Simulation summary

According to PBEsol on HSE06 geometries, an O vacancy (charge -2; 5.9 Å into the orthorhombic Hf0.5Zr0.5O2 from the interface; nearest its centre are Zr at 1.8 Å, Zr at 2.0 Å and Hf at 2.1 Å) in a stack of orthorhombic-phase (100) Hf0.5Zr0.5O2 on top of a-SiO2 (remark: atoms' shifts narrowly missed their lab check; one small model of the interface; the alloy is an ordered stand-in) has a defect-induced O 1s core-level binding-energy shift without final-state effects, for an individual atom 3.2 Å from the defect centre of -0.31 eV, a defect-induced Hf 4f core-level binding-energy shift without final-state effects, for an individual atom 3.3 Å from the defect centre of -0.64 eV, a defect-induced O 1s core-level binding-energy shift without final-state effects, for an individual atom 3.4 Å from the defect centre of -0.32 eV and a defect-induced Zr 3d core-level binding-energy shift without final-state effects, for an individual atom 3.5 Å from the defect centre of -0.35 eV.

At the CCSD(T)//ωB97X-D3(BJ) level, the gas-phase dissociative ionization e⁻ + AlMe2(Me-amd) → AlMe2 + Me-amd⁺ (rearranged) + 2 e⁻ (Me-amd: N,N'-dimethylacetamidinato) (remark: not checked against measurements) shows a thermochemical reaction threshold ΔE(0 K) of 13.44 eV.

According to r2SCAN+rVV10, tetragonal (P42/nmc) Hf0.5Zr0.5O2 with Sr on 3.12% of the cation sites and Ta on 6.25% of the cation sites (stress-free, one quasi-random Zr15Hf14Ta2SrO64 cell) (remark: the tetragonal cell is distorted, and is tetragonal only on average) has an effective coordination number of Ta of 5.5, a d_mean(Ta), bond length of 1.974 Å, an effective coordination number of Hf of 6.7, a d_mean(Hf), bond length of 2.135 Å, an effective coordination number of Zr of 6.9 and a d_mean(Zr), bond length of 2.159 Å.

According to ωB97M-V/C-PCM//B3LYP-D4, Si(SiH3)3-Cl + OH⁻ (Si-Cl cleavage in water, cluster model of halogen-etched Si) (3 extra explicit H2O, [etchant] = 1 M, direct route, no adduct) (remark: this method missed its lab check) has a Gibbs free energy barrier at 25 °C (largest rise from the reactants or any preceding minimum) of 34.3 kJ mol⁻¹ and a log10 of the per-bond transition state theory rate in s⁻¹ at 25 °C in 1 M etchant of 6.8.

According to LAK on r2SCAN geometries, a Zn atom (bonded to 4 O; 2.44 Å from the defect) at interstitial H (charge -1; as a hydroxyl; nearest metals Zn at 2.4 Å, Ga at 2.5 Å, In at 2.6 Å, Zn at 2.7 Å and Zn at 2.7 Å) in amorphous In-Ga-Zn oxide (In:Ga:Zn = 1:4:1) (remark: such values missed their lab check; a learned potential made the glass; it may ionize in a larger cell; metals trap two of the electrons, and in HSE06 such forms are almost never as stable as charge +1) has a ⁶⁷Zn C_Q of -43.7 MHz.

According to LAK on r2SCAN geometries, an H atom (neighbours Ga at 1.67 Å (which has 3 O), Ga at 1.90 Å (2 O); nearest O at 2.66 and 2.75 Å) at an O vacancy holding one H (charge 0; as H on metal; the missing O was bonded to 2 Ga and 1 Zn; nearest metals Ga at 2.1 Å, Ga at 2.5 Å, Zn at 2.7 Å, Ga at 3.4 Å and In at 3.4 Å) in low-density a-InGaZnO4 model with ρ = 5.24 g·cm⁻³ (remark: a learned potential made the glass; this form is never the stable one in HSE06) has a s-projected atomic spin population (PAW sphere) of 0.011 electrons.

At the r2SCAN+rVV10 level, the band of the Hf-O stretch of O bonded to Hf and Si (mixed with the Si-O stretch of O bonded to Hf and Si; motion of the slab's own bonds; one mode per cell) at the reacting site after the step O-H* + HfCl4 → O-HfCl3* + HCl on Si0.5Ge0.5(100), with OH on each dimer's Si and H on its Ge, on alternate sides of the row (1.2 nm² cell) (remark: one random arrangement of the alloy; the product may have lower forms) shows an average interatomic distance in the bonds that stretch of 1.883 Å, an axial component of the bond's Cartesian interatomic force constant of 26.0 eV/Å² and a band composition (share of the assigned motion) of 39 %.

At the HSE level, an O vacancy near the interface of ZrO2/SiO2 on Si(001) (3.7 Å into the amorphous ZrO2 from interface 3, the second interface of SiO2 with ZrO2, at a site bonded to 3 Zr) (remark: one site in one model; a lower structure may be missing; this method missed its lab check) shows an effective correlation energy U_eff at charge state +1 of -0.04 eV.

According to HSE06-D3(BJ)//r2SCAN+rVV10, the ligand transfer Cl* + CH3COOH → CH3COO* + HCl, which hands CH3COO to a top Ni atom (originally bonded to 5 Cl) on NiCl2 (10-14) surface (lateral cell area of 1.44 nm²) (remark: not checked against measurements) has an adsorption energy E_ads prior to reaction, with negative values for exothermic adsorption of -0.95 eV, an energy change of reaction, separated reactants to products after desorption of 0.38 eV, a reaction energy before product desorption, relative to the separated reactants of 0.27 eV and a desorption energy of the volatile product of 0.11 eV.

At the r2SCAN-D4//rev-vdW-DF2 level, solid V(C16H22Si2) (C16H22Si2 has SMILES C[Si](C)(c1ccccc1)[Si](C)(C)c1ccccc1) (molecular solid, orthorhombic Pnma, 4 formula units per unit cell) (remark: the same calculation in rev-vdW-DF2 missed its lab check on differences between like compounds) shows a sublimation energy at 0 K without ZPE of 113.6 kJ mol⁻¹, a heat of sublimation at 298 K (approximated as static energy − 2RT) of 108.6 kJ mol⁻¹ and a D4 contribution to ΔE_sub (static) of 75.0 kJ mol⁻¹.

According to harmonic transition-state theory on r2SCAN+rVV10//rev-vdW-DF2, H loss from cyclo[C(CH2CH2)CHCHCHCH]* to the surface, giving cyclo[C(CHCH2)CHCHCHCH]* + H*, on Al/Ru-terminated RuAl(110) (remark: the same calculation in rev-vdW-DF2 missed its lab check on barriers; the slab's lower magnetic state isn't used) has a log10 k_fwd (s⁻¹) at 200 °C of 12.2, a log10 k_fwd (s⁻¹) at 300 °C of 12.3, a log10 k_fwd (s⁻¹) at 400 °C of 12.4 and a log10 of the backward rate constant in site⁻¹ s⁻¹ at 300 °C and unit coverages of 4.4.

At the rev-vdW-DF2 level, subsurface interstitial F under the Si-terminated Mo3Si(110) surface (the most weakly bound atom of an adsorbed layer of 4.4 F atoms/nm² (3 per cell), with the others left on the surface, most stable site up to 2.15 Å deep) shows a perpendicular height of fluorine measured from the outermost atoms of the clean surface of -2.62 Å, a nearest-neighbor F–Si distance of 1.84 Å, a nearest-neighbor F–Mo distance of 2.11 Å, a distance from F to its nearest F neighbor in the adlayer of 5.61 Å and a q_Bader(F) of -0.92 e.

At the rev-vdW-DF2 level, atomic Cl adsorbed on Ir(111) precovered with 3.9 N per nm² (1.03 nm² cell) shows a nearest-neighbour Cl_ads–Ir_surf distance of 2.51 Å.

According to HSE, La on Hf's site next to a vacancy of O in HfZrO4 (space group Pc) (polar orthorhombic phase, Hf and Zr in alternate (001) planes, charge 0, spin 1/2, on the O site with 2 Hf and 1 Zr at a mean 2.11 Å, about C1 symmetry, nucleus: O with 2 Hf at 2.03 to 2.24 Å and 1 Zr at 2.15 Å, 4.02 Å from the atom with the most spin) has a ¹⁷O isotropic hyperfine coupling constant of -7.56 MHz, a uniaxial hyperfine constant b of the oxygen-17 nucleus (A∥ = a + 2b) of -1.99 MHz, a nuclear quadrupole coupling constant of ¹⁷O of 1.66 MHz, an EFG asymmetry (V_xx − V_yy)/V_zz of 0.54, a net unpaired spin inside the atomic Voronoi polyhedron of 0.035 electrons and a s-projected spin magnetization within the atom's PAW sphere of 0.001 electrons.

According to harmonic transition-state theory on RPBE//rev-vdW-DF2, the reaction MoF5* → MoF4* + F* on Mo(110) precovered with 14.3 Al per nm² (1.12 nm² cell) (remark: an adsorbed state may be short-lived; it may split as it lands; may be too fast, as any rise to the separated fragments isn't counted) has a log10 k_fwd (s⁻¹) at 200 °C of 13.0, a log10 k_fwd (s⁻¹) at 300 °C of 12.9 and a log10 k_fwd (s⁻¹) at 400 °C of 12.9.

According to harmonic transition-state theory on r2SCAN+rVV10//rev-vdW-DF2, the reaction Zr(N(CH3)2)3* → Zr(N(CH3)2)2* + N(CH3)2* on Al-terminated D023-ZrAl3(110) (remark: the same calculation in rev-vdW-DF2 missed its lab check on barriers) has a log10 k_fwd (s⁻¹) at 200 °C of 1.1, a log10 k_fwd (s⁻¹) at 300 °C of 3.1, a log10 k_fwd (s⁻¹) at 400 °C of 4.5 and a log10 of the backward rate constant in site⁻¹ s⁻¹ at 300 °C and unit coverages of -1.7.

At the binary-encounter-Bethe (BEB) theory on G0W0 levels//ωB97X-D3(BJ) level, gaseous CuCl(OH2) (name: aquachlorocopper) (remark: not checked against measurements) shows a total electron-impact ionization cross section at the peak of 9.65 Å² and a peak position of the electron-impact ionization cross section of 102 eV.

According to B3LYP-D4/C-PCM with 12 explicit outer waters, [Sn(C6H5O7)(OH)3]²⁻(aq) (octahedral, singlet, ligand bound by 1 alcohol O and 2 carboxyl O, protonated at carboxyl O; ligand, in any protonation state: citrate) has a mean interatomic distance from Sn to the ligand's alcoholic O of 2.087 Å, an average distance from tin to the coordinated carboxyl oxygen of 2.151 Å, a d_avg(Sn–OH) of 2.046 Å, a number of solute–outer water hydrogen bonds with the solute as donor of 3 and a number of H-bonds accepted from outer-shell waters of 12.

At the RPBE//rev-vdW-DF2 level, the reaction AlCpI2* → AlCpI* + I* on Al-terminated Ni2Al3(10-11) (remark: an adsorbate's ring lies on the surface, and has nearly left its metal) shows an energy barrier for the surface reaction from the adsorbed initial state of 0.12 eV.

At the HSE06 ΔSCF on r2SCAN+rVV10 geometries level, an N atom (bonded to 2 C and Si) of intact adsorbed SiH3(NiPr2) on bare Ge(100) p(2×2) surface with tilted dimers (coverage 0.78 × 10¹⁴ cm⁻²) (remark: its lab check passed, but had no case like this) shows a N 1s binding energy (referenced to the vacuum level of the adsorbate-free surface, calibrated to one measured line) of 403.42 eV.

According to r2SCAN+rVV10, the band of the bend of OH bonded to two Zr (the 3rd highest in wavenumber of 3 such; 3 modes per cell) at the reacting site before the step O-H* + MoO2Cl2 → O-MoO2Cl* + HCl on hydroxylated monoclinic ZrO2(001), with 7.5 bridging OH per nm² (1.1 nm² cell) (remark: such values missed their lab check in r2SCAN+rVV10; less sure, as it couples to atoms that were held) has a harmonic vibrational frequency (intensity-weighted average) of 581 cm^-1.

At the r2SCAN+rVV10 level, a lone copper adatom on a pseudomorphic Co monolayer film on Rh(111) (remark: not checked against measurements; the search for paths was incomplete; a lower site may have been missed; the added element's arrangement is assumed) shows an E_a for hopping along the fast-diffusion direction of 0.022 eV.

According to r2SCAN on HSE06 geometries, the Ca_Ga-Zn_Ga associate in beta-gallium oxide (charge -1, spin 1/2, on the Ga site with 4 O at a mean 1.84 Å and the Ga site with 6 O at a mean 2.00 Å, about C1 symmetry, nucleus: Ga with 4 O at 1.83 to 1.87 Å, 3.38 Å from the atom with the most spin) (remark: the isotropic part lacks core polarization; in a test radical the isotropic part was over 25% off the all-electron value) has a gallium-69 contact hyperfine constant of -22.8 MHz and a b(⁶⁹Ga) (axial hf term, A∥ = a + 2b) of 0.54 MHz.

At the r2SCAN+rVV10 + harmonic transition-state theory on rescaled r2SCAN geometries and vibrations level, F diffusing interstitially in zirconium diboride (ZrB2) (space group P6/mmm) (fastest diffusion direction, in the (001) plane, p(HF) = p(H2) = 1 bar, assuming a dilute solution and no compound formation) (remark: not checked against measurements) shows a log10 P (permeability in atoms/m/s, T = 100 °C) of -72.7, a log10 P (permeability in atoms/m/s, T = 400 °C) of -32.6 and a log10 P (permeability in atoms/m/s, T = 800 °C) of -13.9.